Within DSH, Sn-site Ge in Pb₄SeSnTe₄ in R3̄m (1 in every 4 substituted) is found to have a computed widest gap near the Fermi level of 0.680 eV and a computed gap between filled and empty levels of 0.680 eV.
A neutral missing N atom (site 2 of 4) in W₂N₃ (tungsten nitride) in Cm (supercell of 30 atoms, under tungsten-rich conditions) was studied in DFT (r2SCAN), where its formation energy equals 1.82 eV.
Within DFT (PBEsol), Y-site Pd in YB₆ (yttrium boride) in Pm3̄m (1 in every 4 substituted) is found to have a substitution energy of 3.93 eV.
Within OFR2, Rh-site Ru in Rh-Pd compound Rh₂Pd in I4/mmm (1 in every 18 substituted) is found to have a density of states within about 0.4 eV of the Fermi level of 1.570 states/eV per atom.
The (101̄0) facet of Ni-Cu-In compound Ni₃Cu₅In₄ in P3̄m1 (film thickness 3.7 Å) was studied in hybrid DFT (HSE06), where its computed band gap equals 0.00 eV.
A neutral Rh vacancy in RhCo2Pt in P4/mmm (32-atom cell) was studied in DFT (r2SCAN), where its mean outward shift of the defect site's first shell of neighbours equals -0.035 Å and its largest shift of a host atom equals 0.096 Å.
Within DFT (r2SCAN), Al-site Pd in β-Al₂O₅Ti in Cmcm (x_Pd = 12.5%) is found to have a net spin moment of the cell of 1 μB and a largest spin moment on one atom of 0.593 μB.
In substituting for Mn in a sheet of HMnCl3 (1 in 6) was studied in DFT (r2SCAN) (remark: not the ground state), where its lattice constant a equals 3.723 Å, its lattice constant b equals 9.114 Å, its height between the outermost atoms equals 5.333 Å, its mean distance from the doped site to its 6 nearest neighbours equals 2.805 Å and its change in area per atom equals 1.305 %.
Within r2SCAN-L, Si-site Pb in LaRh₆SbSi₃ in P6̄m2 (1 in every 9 substituted) (remark: doubtful: it includes the strain energy of another functional's geometry) is found to have a substitution energy of 1.79 eV.
Within WC, NbVCu4 in C2/m is found to have a computed band gap of 0.00 eV.
Cd substituting for Cu in ZrAuCu in P-6m2 (1 in 12) was studied in hybrid DFT (HSE06) (remark: doubtful: it includes the strain energy of another functional's geometry), where its substitution energy equals 0.01 eV.
Ta5W3 in R32 was studied in PET-OMAD-S (machine-learned potential), where its volume equals 17.2 Å³/atom.
Ca-site Y in Ca-Pd-Zn compound Ca₂PdZn₇ in C222 (1 in every 6 substituted) was studied in r2SCAN+SOC (remark: doubtful), where its density of states within about 0.4 eV of the Fermi level equals 0.389 states/eV per atom.
Within DFT (r2SCAN), the (100) surface of Ca3Zn in Pnma (3.9 Å film) is found to have a mean distance to the nearest neighbour of 3.141 Å, a distance between the film's outermost nuclei of 3.386 Å and a shortest distance between two atoms of 3.045 Å.
Within r2SCAN+rVV10, the (100) facet of Co₃B (cobalt boride) in Pnma (film thickness 5.1 Å) is found to have a magnetic moment of 1.19 μB/atom.
Within DFT (PBEsol), the (101) facet of Pd-Tl compound PdTl₂ in I4/mcm (film thickness 4.4 Å) is found to have a surface energy of 0.67 J/m2.
SSe₄TeW₃ in Cm was studied in r2SCAN+D3(BJ), where its density equals 9.017 g/cm³, its mean distance to the nearest neighbour equals 2.507 Å, its lattice constant a equals 13.35 Å, its lattice constant b equals 3.319 Å, its lattice constant c equals 10.30 Å and its β of the conventional cell equals 124.0 °.
CaCuPtO₄ (calcium copper platinum oxide) in Imma was studied in WC, where its largest spin moment on one atom equals 0.555 μB.
SrCaHfBiO6 in Cm was studied in DFT (PBEsol) (remark: doubtful: the average over energy may be far from the value at the Fermi level itself, and can even change the other way), where its density of states within about 0.4 eV of the Fermi level equals 0.215 states/eV per atom.
A neutral Tl antisite on the Rb site in Rb₂NaTlF₆ (rubidium sodium thallium fluoride) in Fm3̄m (simulation box of 40 atoms) was studied in hybrid DFT (HSE06), where its computed widest gap near the Fermi level equals 5.102 eV and its computed gap between filled and empty levels equals 5.102 eV.
N substituting for P (next to 4 In) in In7AlP2As6 in Pmm2 (1 in 4) was studied in SOGGA11, where its computed gap between filled and empty levels equals 0.000 eV.
Within DFT (PBEsol), the Nb-Cr-Ru compound Nb₂CrRu₃ in R3̄m is found to have a density of states within about 0.4 eV of the Fermi level of 1.059 states/eV per atom.
Within PET-OMat-S (machine-learned potential), the (100) facet of Hg₃STe₂ in Imm2 (film thickness 11.2 Å) is found to have a surface energy of 0.10 J/m2.
Within DFT (r2SCAN), the (010) facet of V-Ni-Ga compound V₄NiGa in Cmmm (film thickness 18.6 Å) is found to have a work function of 5.16 eV.
The (001) facet of Ruddlesden-Popper Cd₂Cl₇Rb₃ (film thickness 13.1 Å) was studied in DFT (PBEsol), where its surface energy equals 0.10 J/m2.
A neutral missing Pd atom (site 4 of 5) in Pd₁₂Au₃Sb (palladium gold antimonide) in P4/mmm (simulation box of 32 atoms) was studied in DFT (r2SCAN), where its density of states within about 0.4 eV of the Fermi level equals 0.993 states/eV per atom.
Within hybrid DFT (HSE06), the (0001) facet of Ta-W compound Ta₂W₅ in R3̄m (film thickness 6.4 Å) is found to have a density of states within about 0.2 eV of the Fermi level of 0.721 states/eV per atom.
Within rVV10, a 2D sheet of PtS₃SeSn in Cm (layer count 3) (remark: doubtful) is found to have an electron affinity of 5.37 eV.
Within DFT (PBEsol), the (11-20) surface of GaAl3P2As2 in P3m1 (3.9 Å film) is found to have a computed band gap of 1.98 eV.
Within DFT (PBEsol), a neutral missing O atom in infinite-layer BaCuO₂ (32-atom cell, μi = μi(pure element)) is found to have a formation energy of 1.97 eV.
Within hybrid DFT (HSE06), Rb₃RhF₆ (rubidium rhodium fluoride) in P3̄m1 is found to have a formation energy of -2.50 eV/atom.
Within vdW-DF-cx, Ni substituting for Ge in Cu2ZnGeTe4 in I-42m (1 in 4) (remark: doubtful: it includes the strain energy of another functional's geometry) is found to have a substitution energy of 0.89 eV.